Simulation summary

compound	symmetry	system	method	volume [Å³/atom]
N₃VZn₂	Cmc2₁	without spin polarization	HSE	11.5